First-principles data

[r²SCAN+rVV10] Y6SnAs2Te3 (C2/m): DOS-weighted average of E − E_F over occupied As 4s states = -11.36 eV, n(As 4p) per atom summed over filled states = 4.0, DOS-weighted average of E − E_F over occupied As 4p states = -3.29 eV, n(Te 5s) per atom summed over filled states = 1.6, DOS-weighted average of E − E_F over occupied Te 5s states = -12.47 eV, n(Te 5p) per atom summed over filled states = 4.6
[r²SCAN+rVV10] Eu2CdP2 (Cmc21): DOS-weighted average of E − E_F over occupied P 3p states = -2.98 eV